Simulation summary

When pyridine adsorbed on hydroxylated monoclinic ZrO2(-111), with 2.3 terminal OH, 2.3 bridging OH and 2.3 H2O per nm² (intact molecule, surface coverage 0.75 nm^-2) is calculated with RPBE-D3//r2SCAN+rVV10 (remark: not checked against measurements), the adsorption energy (negative if bound) is -1.13 eV.